First-principles data

When N substituting for O in SrO2 [I4/mmm] is calculated with the study of a defect (r2SCAN, against HSE06's band edges), the defect formation energy E_f (EF at midgap, most favorable chemical potentials) is 2.78 eV.